* ZrAu6Zn (C2/m): r2SCAN bandgap calculated with spin–orbit coupling (SOC) 0.00 eV